## regular O atom (as a self-trapping site) near the interface of amorphous HfO2 on amorphous SiO2, 0.6 Å from interface 2 in a-HfO2, coordinated by 1 Hf and 1 Si
HISS results
remark: one site in one model; shallow levels aren't counted
stable charge state at the VBM of amorphous HfO2: 1 e
equilibrium charge state at EF = EC in a-HfO2: 0.00 e